Computed values

[HSE06 on r2SCAN geometries] amorphous InGaZnO4 (cooled at 270 K/ps), nearest metal to an H on metal at an O vacancy holding one H (charge -1; with two electrons trapped on metals) (remark: such values missed their lab check; a learned potential made the glass; most sites may ionize in a larger cell; most sites include a lasting rearrangement of the glass; most sites are probably less stable than at charge +1): ⁶⁷Zn QCC magnitude (C_Q), avg. of 7 sites where the metal is Zn = 26.2 MHz, min abs(C_Q) of ⁶⁷Zn over 7 sites where the atom is Zn = 17.4 MHz, greatest magnitude of C_Q = e²qQ/h for ⁶⁷Zn among 7 sites where the species is Zn = 44.4 MHz, 1σ width of the distribution of zinc-67 quadrupolar coupling (C_Q) magnitudes over 7 Zn sites = 10.1 MHz
[r²SCAN] amorphous In-Ga-Zn oxide (In:Ga:Zn = 1:1:2), nearest metal to an H on metal at an O vacancy holding one H (charge -1; with two electrons trapped on metals) (remark: such values missed their lab check; a learned potential made the glass; most sites may ionize in a larger cell; most sites include a lasting rearrangement of the glass; most sites are probably less stable than at charge +1): ⁶⁷Zn QCC magnitude (C_Q), avg. of 7 sites where the metal is Zn = 22.7 MHz, min abs(C_Q) of ⁶⁷Zn over 7 sites where the atom is Zn = 15.5 MHz, greatest magnitude of C_Q = e²qQ/h for ⁶⁷Zn among 7 sites where the species is Zn = 37.3 MHz, 1σ width of the distribution of zinc-67 quadrupolar coupling (C_Q) magnitudes over 7 Zn sites = 7.4 MHz